Calculated properties

Al3InAs4 (P-43m), bismuth-on-aluminum substitution, ordered phase of the alloy
functional: G₀W₀@r2SCAN + r2SCAN relaxation energies
remark: spin-orbit coupling matters here, and is left out; not converged with the cell's size; not checked against measurements
(+/2+) CTL above the VBM: 0.50 eV
(0/+) CTL above the VBM: 0.98 eV

alpha-quartz germanium oxide (P3₁21), Sc_Ge defect
functional: DD-RSH-CAM
remark: not converged with the cell's size; less sure for a partly filled d or f shell; the host's gap may be too wide; this method missed its lab check
(0/3+) CTL above the VBM: 3.17 eV
(0/3+) CTL below the CBM: 5.21 eV

HfSiO₄ (hafnium(IV) silicate) (I4₁/amd), Sn_Hf defect, μ_tot(q = +1) = 1 μB, μ_tot(q = 0) = 0 μB
functional: DD-r2SCAN
(0/+) CTL above the VBM: 0.76 eV
(0/+) CTL below the CBM: 7.83 eV

GaAlSb2 (P-4m2), Rh on Al's site, an ordered alloy
functional: G₀W₀@r2SCAN + r2SCAN+rVV10 relaxation energies
remark: spin-orbit coupling matters here, and is left out; less sure for a partly filled d or f shell; a lower state may be missing; not converged with the cell's size; not checked against measurements
(-/0) CTL above the VBM: 0.77 eV

ordered ZnSe₀.₂₅S₀.₇₅ (P4̄3m), N_Se defect, ordered alloy
functional: DD-RSH-CAM
remark: a charge may not be stable; a lower state may be missing; this method missed its lab check
(+/2+) CTL above the VBM: 0.27 eV
(+/2+) CTL below the CBM: 3.44 eV

indium adatom on a single layer of GaSe in vacuum, with no substrate
functional: r2SCAN+rVV10 + spin-orbit coupling
remark: such values missed their lab check
(0/+) CTL above the VBM: 1.92 eV
(0/+) CTL below the CBM: 0.65 eV
(+1/0) transition level referenced to vacuum: -4.14 eV
(-/0) CTL above the VBM: 2.07 eV
(-/0) CTL below the CBM: 0.50 eV
(0/-1) transition level referenced to vacuum: -3.99 eV

InGaZnO₄ (indium gallium zinc oxide) (P2/m), V_Ga–Sn_Ga pair, no cation disorder, net spin moment per supercell 2 μB in charge state 0 and 1 μB in charge state -1
functional: DD-r2SCAN
remark: one charge is never the lowest (negative U); the spin is unsure
(-/0) CTL above the VBM: 1.74 eV
(-/0) CTL below the CBM: 2.34 eV

AlN (aluminium nitride), S_N–Hf_Al pair, energetically preferred configuration in each charge state
functional: r2SCAN meta-GGA
remark: not checked against measurements
(0/+) CTL above the VBM: 4.05 eV
pressure coefficient of the (+1/0) transition level relative to the valence band maximum: 3 meV/GPa
shift per unit pressure of the (+1/0) trap depth measured from the conduction band edge, E_C − E_T: 39 meV/GPa

beta-gallia (C2/m), Na_Ga defect, Ga site in a shell of 6 O, mean radius 2.00 Å, charge states +1 and 0 with net moments of 1 μB and 0 μB respectively
functional: HSE06 hybrid DFT
(0/+) CTL above the VBM: 0.91 eV
(0/+) CTL below the CBM: 3.30 eV

corundum (aluminium oxide), V_Al–C_Al pair, energetically preferred configuration in each charge state
functional: DD-r2SCAN
remark: the spin is unsure; not checked against measurements
(-/0) CTL above the VBM: 2.47 eV
pressure coefficient of the (0/-1) transition level relative to the valence band maximum: 2 meV/GPa
shift per unit pressure of the (0/-1) trap depth measured from the conduction band edge, E_C − E_T: 48 meV/GPa

zinc-blende CdTe (F-43m), Sb on Cd's site
functional: r2SCAN+rVV10 with HSE06 band edges + a polaron self-interaction correction
remark: spin-orbit coupling matters here, and is left out
(0/+) CTL above the VBM: 1.19 eV
(0/+) CTL below the CBM: 0.38 eV

ordered Mg₀.₇₅Cd₀.₂₅Te (P4̄3m), Cuᵢ defect, ordered alloy
functional: r2SCAN+rVV10 with HSE06 band edges
remark: a lower state may be missing; spin-orbit coupling matters here, and is left out; less sure for a partly filled d or f shell; the host's gap may be too narrow
(-/+) CTL above the VBM: 2.40 eV
(-/+) CTL below the CBM: 0.35 eV

MgZn7Se8 (F-43m), Sn on Se's site, an ordered alloy, on the 16e site with 4 Zn neighbours at a mean 2.47 Å
functional: r2SCAN with HSE06 band edges
remark: may be too deep; the host's gap may be too narrow
(+/2+) CTL above the VBM: 0.44 eV
(+/2+) CTL below the CBM: 2.06 eV
(0/+) CTL above the VBM: 1.19 eV
(0/+) CTL below the CBM: 1.30 eV

ordered Hf₀.₅Zr₀.₅O₂ (Pc), Y_Hf–La_Hf pair, chemically ordered alloy, most stable configuration at every charge state
functional: HSE06 hybrid DFT
remark: the pair may not be bound; its two charges lie on unlike sites or axes; not checked against measurements
(2-/0) CTL above the VBM: 1.18 eV
pressure coefficient of the (0/-2) transition level relative to the valence band maximum: 8 meV/GPa
shift per unit pressure of the (0/-2) trap depth measured from the conduction band edge, E_C − E_T: 3 meV/GPa

GaP (gallium monophosphide), V_Ga–N_P pair, energetically preferred configuration in each charge state
functional: HSE06 hybrid DFT
remark: not checked against measurements
(3-/2-) CTL above the VBM: 1.08 eV
pressure coefficient of the (-2/-3) transition level relative to the valence band maximum: -8 meV/GPa
shift per unit pressure of the (-2/-3) trap depth measured from the conduction band edge, E_C − E_T: -12 meV/GPa

1T-hafnium(IV) sulfide, C_Hf defect
functional: DD-RSH-CAM
remark: a charge may not be stable
(-/0) CTL above the VBM: 1.68 eV
(-/0) CTL below the CBM: 0.39 eV
(2-/-) CTL above the VBM: 1.69 eV
(2-/-) CTL below the CBM: 0.37 eV

CaF₂ (calcium difluoride) (Fm3̄m), Re_Ca defect
functional: r2SCAN with HSE06 band edges
remark: spin-orbit coupling matters here, and is left out; less sure for a partly filled d or f shell; an unsure finite-size correction; the carriers may be the host's own; a charge may not be stable; the host's gap may be too narrow
(3+/4+) CTL above the VBM: 0.90 eV
(3+/4+) CTL below the CBM: 8.55 eV

α-quartz SiO2 (P3221), Al on Si's site next to As on Si's site, net spin 1 μB at charge +1 and 0 μB at charge 0
functional: HSE06 hybrid DFT
(0/+) CTL above the VBM: 0.45 eV
(0/+) CTL below the CBM: 7.38 eV

CuAu-I ordered In₀.₅Ga₀.₅As, Pd_Ga defect, chemically ordered alloy, most stable configuration at every charge state
functional: DD-r2SCAN
remark: the spin is unsure; not checked against measurements
(0/+) CTL above the VBM: 0.05 eV
pressure coefficient of the (+1/0) transition level relative to the valence band maximum: -5 meV/GPa
shift per unit pressure of the (+1/0) trap depth measured from the conduction band edge, E_C − E_T: 104 meV/GPa

cubic Sc2O3 (Ia-3), interstitial Ta
functional: DD-RSH-CAM
remark: a lower state may be missing; spin-orbit coupling matters here, and is left out; less sure for a partly filled d or f shell; the host's gap may be too wide; this method missed its lab check
(+/2+) CTL above the VBM: 4.97 eV
(+/2+) CTL below the CBM: 2.31 eV
(0/+) CTL above the VBM: 5.28 eV
(0/+) CTL below the CBM: 2.00 eV
(-/0) CTL above the VBM: 6.15 eV
(-/0) CTL below the CBM: 1.13 eV

monoclinic hafnium dioxide (P2₁/c), N_O–In_Hf pair, energetically preferred configuration in each charge state
functional: HSE06 hybrid DFT
remark: not checked against measurements
(+/3+) CTL above the VBM: 1.63 eV
pressure coefficient of the (+3/+1) transition level relative to the valence band maximum: -13 meV/GPa
shift per unit pressure of the (+3/+1) trap depth measured from the conduction band edge, E_C − E_T: 14 meV/GPa

CuAu-ordered Ga₀.₅Al₀.₅As (P4̄m2), Pdᵢ defect, ordered alloy
functional: r2SCAN with HSE06 band edges
remark: a lower state may be missing; less sure for a partly filled d or f shell
(0/+) CTL above the VBM: 0.17 eV
(0/+) CTL below the CBM: 1.68 eV

Si on Se's site in free-standing monolayer 1T-SnSe2
functional: dielectric-dependent range-separated hybrid r2SCAN
remark: one charge is never the lowest in HSE06 (negative U); a charge is only barely stable; such values missed their lab check
(2-/-) CTL above the VBM: 2.52 eV
(2-/-) CTL below the CBM: -0.16 eV
(-1/-2) transition level referenced to vacuum: -4.53 eV

rutile tin(IV) oxide, Os_Sn defect, energetically preferred configuration in each charge state
functional: DD-r2SCAN
remark: not checked against measurements
(0/+) CTL above the VBM: 2.75 eV
pressure coefficient of the (+1/0) transition level relative to the valence band maximum: 7 meV/GPa
shift per unit pressure of the (+1/0) trap depth measured from the conduction band edge, E_C − E_T: 47 meV/GPa

diamond (carbon), Sn_C–N_C pair, energetically preferred configuration in each charge state
functional: DD-r2SCAN
(-/0) CTL above the VBM: 4.01 eV
pressure coefficient of the (0/-1) transition level relative to the valence band maximum: 3 meV/GPa
shift per unit pressure of the (0/-1) trap depth measured from the conduction band edge, E_C − E_T: 2 meV/GPa

gold adatom on a single layer of WSi₂N₄ in vacuum, with no substrate
functional: rev-vdW-DF2
remark: such values missed their lab check
(0/+) CTL above the VBM: -0.23 eV
(0/+) CTL below the CBM: 2.31 eV
(+1/0) transition level referenced to vacuum: -5.58 eV
(-/0) CTL above the VBM: 0.71 eV
(-/0) CTL below the CBM: 1.36 eV
(0/-1) transition level referenced to vacuum: -4.63 eV

GaAl7N8 (Cm), Re on Ga's site, an ordered alloy
functional: r2SCAN with HSE06 band edges
remark: spin-orbit coupling matters here, and is left out; less sure for a partly filled d or f shell; the host's gap may be too narrow
(+/2+) CTL above the VBM: 2.42 eV
(+/2+) CTL below the CBM: 2.81 eV
(0/+) CTL above the VBM: 3.24 eV
(0/+) CTL below the CBM: 1.99 eV
(-/0) CTL above the VBM: 4.31 eV
(-/0) CTL below the CBM: 0.92 eV

rhombohedral LaAlO3 (R-3c), interstitial Ni
functional: DD-RSH-CAM
remark: a lower state may be missing; less sure for a partly filled d or f shell; r2SCAN misplaces the host's 4f levels; the host's gap may be too wide; this method missed its lab check
(+/2+) CTL above the VBM: 3.05 eV
(+/2+) CTL below the CBM: 3.36 eV

Al8SbAs7 (F-43m), Br on Sb's site, an ordered alloy
functional: r2SCAN with HSE06 band edges
(0/2+) CTL above the VBM: 1.36 eV
(0/2+) CTL below the CBM: 0.29 eV

an adatom of W on free-standing monolayer WSe2 (2H) under 2% biaxial compression
functional: rev-vdW-DF2
remark: the same atoms are lower as another defect; its spin or shape changed in this method; such values missed their lab check
(0/+) CTL above the VBM: 0.27 eV
(0/+) CTL below the CBM: 1.28 eV
(+1/0) transition level referenced to vacuum: -4.97 eV
(-/0) CTL above the VBM: 1.63 eV
(-/0) CTL below the CBM: -0.08 eV
(0/-1) transition level referenced to vacuum: -3.61 eV

4H-carborundum, Cl_C–C_Si pair, at the hexagonal C site and the quasi-cubic Si site, total magnetic moment 0 μB (charge +3) and 1 μB (charge +2), metastable state of charge +2
functional: HSE06 hybrid DFT
(2+/3+) CTL above the VBM: 0.95 eV
(2+/3+) CTL below the CBM: 2.19 eV

Al adatom (on Se face) on free-standing Janus 2H-MoSSe monolayer
functional: r2SCAN+rVV10
remark: such values missed their lab check
(0/+) CTL above the VBM: 1.24 eV
(0/+) CTL below the CBM: 0.43 eV
(+1/0) transition level referenced to vacuum: -4.64 eV